Calculated properties

## Au₃SSe₃Ta in R3m, No. 160
r2SCAN results
mean atomic volume: 27.5 Å³/atom

## Al₄AsInSb₄ in Imm2, No. 44
PBEsol results
mean atomic volume: 29.0 Å³/atom